* EuCu (space group #221): r²SCAN interband ε2 (3 eV) 9.7, interband ε2 (5 eV) 5.2